Computed values

A random alloy of Cu2ZnSiSe1.5S2.5 (space group Pmn21) was studied in r2SCAN, where its enthalpy of formation equals -0.6 eV per atom. Within r2SCAN, CuZn2AlSe4 (space group I-42m) is found to have an enthalpy of formation of -0.8 eV per atom.